DFT results

At the PET-OMat-S (machine-learned potential) level, ScBN$_{2}$ (space group P3m1) shows a lowest optical phonon at the zone centre (negative if imaginary) of -65.62 cm⁻¹.
According to PET-OMAD-S (machine-learned potential), YScAlN$_{3}$ (space group P3m1) has a lowest optical phonon at the zone centre (negative if imaginary) of 142.4 cm⁻¹.
According to PET-MAD-S 1.6 (machine-learned potential), RbAgI$_{2}$ (space group P$\bar{3}$m1) (at 1 GPa) has a lowest optical phonon at the zone centre (negative if imaginary) of 56.31 cm⁻¹.
At the r2SCAN level, InGaO$_{3}$ (space group R3c) (+1.5% uniaxial strain along [0001]) shows a lowest optical phonon at the zone centre (negative if imaginary) of 136.9 cm⁻¹.
According to PBEsol, Pb$_{2}$HfTiO$_{6}$ (space group Pmm2) (+1% biaxial strain in the (001) plane) has a lowest optical phonon at the zone centre (negative if imaginary) of -80.75 cm⁻¹.
According to rigid-ion Morse (force field), rutile SnO2 (space group P42/mnm) (-0.8% uniaxial strain along [001]) has a lowest optical phonon at the zone centre (negative if imaginary) of 170.8 cm⁻¹.
According to PBE, alpha-GeTe (space group R3m) (+1.5% biaxial strain in the (0001) plane) has a lowest optical phonon at the zone centre (negative if imaginary) of 75.16 cm⁻¹.
At the PBE+D3(BJ) level, InGa$_{3}$Te$_{4}$ (space group P3m1) (on the lattice of InGa3Se4) shows a lowest optical phonon at the zone centre (negative if imaginary) of 29.18 cm⁻¹.